First-principles data

Crystal	Symmetry	System	Theory	Remark	Result
the gas-phase dissociation SbH2(OSiMe3) → SbH2 + OSiMe3	-	-	r²SCAN-D4//ωB97X-D3(BJ)	not checked against measurements	dissociation energy at 0 K 3.20 eV
diamond cubic silicon	-	substitutional Ge atom adjacent to a Si self-interstitial (Ge_{Si}–Si_{i}), net spin 1 μB at charge +1 and 0 μB at charge 0, in a metastable form at charge +1	r2SCAN meta-GGA	it has rearranged away from the named sites; one charge is never the lowest (negative U); one vibration describes it poorly; from an extrapolated curve; such barriers missed their lab check, and real ones can be far lower	electron capture barrier Eb (classical, CCD, initial charge state q = +1) 0.26 eV
amorphous In-Ga-Zn oxide (In:Ga:Zn = 2:1:3)	-	Zn atom (bonded to 4 O; 2.48 Å from the defect) at interstitial H (charge -1; as a hydroxyl; nearest metals Zn at 2.3 Å, Zn at 2.3 Å, Zn at 2.5 Å, Zn at 2.6 Å and Zn at 2.8 Å)	LAK on r²SCAN geometries	such values missed their lab check; a learned potential made the glass; metals trap two of the electrons, and in HSE06 such forms are almost never as stable as charge +1; includes a lasting rearrangement of the glass; the sign means little, as η is near 1	⁶⁷Zn quadrupole coupling constant (C_Q) 17.6 MHz
zircon-type ZrSiO4	-	Rh incorporated on the Si sublattice (RhSi)	HSE06 hybrid DFT	less sure for a partly filled d or f shell; an unsure finite-size correction; the carriers may be the host's own; a charge may not be stable; the host's gap may be too narrow	transition level ε(4-/5-) measured from the VBM 6.02 eV; transition level ε(4-/5-) measured down from the CBM 0.44 eV
amorphous Ga-Zn-O with Ga:Zn = 5:1	-	O atom (bonded to 1 Ga and 2 Zn; 3.30 Å from the defect) at interstitial H (charge -1; as a hydroxyl; nearest metals Ga at 2.5 Å, Ga at 2.5 Å, Ga at 2.5 Å, Zn at 2.6 Å and Ga at 3.2 Å)	LAK on r²SCAN geometries	such values missed their lab check; a learned potential made the glass; metals trap two of the electrons	¹⁷O quadrupole coupling C_Q (eQV_zz/h) 4.89 MHz
α-AlF3(01-12) at its sixfold site	-	ligand transfer F* + Hhfac → hfac* + HF, which hands hfac to a top Al atom (originally bonded to 6 F), 1.92 nm² cell	HSE06-D3(BJ)//r²SCAN+rVV10	not checked against measurements	most strongly bound state energy found, relative to the isolated reactants -2.33 eV; energy of the separated products relative to the most strongly bound state found 1.45 eV
RhAl	Pm-3m	Os migration by the vacancy mechanism, starting from Os on Al's site and a vacancy of Al, whose lowest pair has Os moved to Rh's site	RPBE on r²SCAN geometries	the same calculation in r2SCAN missed its lab check; an upper bound	diffusion activation energy at constant vacancy concentration 1.72 eV
H-decorated S_C near the interface of SiO2 on 4H-SiC(11-20)	-	2.2 Å into the 4H-SiC from interface 1	TASK	one site in one model; the same calculation in HSE06 missed its lab check	(+1/-1) charge transition level above the VBM of 4H-SiC 2.62 eV